Task: estimate the r2SCAN meta-GGA result for an O vacancy with added SH near the interface of amorphous Al2O3 on amorphous InGaZnO4 (0.2 Å into the amorphous InGaZnO4 from interface 1) (remark: one site in one model; a lower structure may be missing; the passivant doesn't stay bonded at the defect; an unsure charge correction; not checked against measurements).
Answer: passivation reaction energy (negative if exothermic) exchanging atoms with orthorhombic S8 and H2 molecules (Fermi level at mid-gap of amorphous InGaZnO4) -1.09 eV and reaction energy of passivation by H$_{2}$S with release of 1/2 H$_{2}$, Fermi level at midgap of amorphous InGaZnO$_{4}$ (negative = exothermic) -0.81 eV